{"compound": "amorphous-phase InGaZnO4", "system": "O atom (of a hydroxyl; neighbours Zn at 1.93 Å (which has 4 O), In at 2.08 Å (6 O); H at 0.986 Å; 0.99 Å from the defect) at interstitial H (charge +1; as a hydroxyl; nearest metals Zn at 2.5 Å, In at 2.6 Å, Ga at 3.0 Å, In at 3.0 Å and In at 3.2 Å), spectrum broadened by 1 eV, photon energies calibrated using the experimental ZnO peak", "method": "r2SCAN with half a core hole", "remark": "not checked against measurements; a learned potential made the glass; includes a lasting rearrangement of the glass", "σ_abs at the only O K-edge peak [Mb]": 1.44}